DFT results

Within DFT (r2SCAN), a substitutional Hf impurity at the Nb site in Al2 C2 Nb1 Ti3 [P3m1] (substituted fraction x = 1/4) is found to have a density of states within about 0.4 eV of the Fermi level of 0.373 states/eV per atom.
A two-dimensional structure of 1T-TaS$_2$ (5 layers thick) was studied in rev-vdW-DF2, where its density of states within about 0.2 eV of the Fermi level equals 0.513 states/eV per atom.
Al1 Ir1 Pd1 Zr1 [F$\bar{4}$3m] was studied in HLE17, where its density of states within about 0.2 eV of the Fermi level equals 0.644 states/eV per atom and its mean Fermi velocity equals 3.902 10⁵ m/s.
Within BLYP, the (11$\bar{2}$0) Au1 Bi1 Pd1 Sn1 surface [P3m1] (6.4 Å thick film) is found to have a work function of 3.9 eV.
Within DFT-PBEsol, a substitutional P impurity at the Se site (5-fold site) in Ag1 Se3 Sr1 Y1 [Cmcm] (substituted fraction x = 1/18) is found to have a substitution energy of 2.3 eV.
A (110) film of V2MoPd (about 11 Å thick) was studied in hybrid DFT (HSE06), where its calculated band gap equals 0.0 eV.
A neutral H interstitial in SrAu2In [P63/mmc] (32-atom cell, from the pure elements) was studied in DFT (r2SCAN), where its formation energy equals -0.1 eV.
Within DFT-PBEsol, Bi substituting for Se in Al2Se2Te [I41md] (1 in 16) is found to have a net spin moment of the cell of 1 μB and a largest spin moment on one atom of 0.159 μB.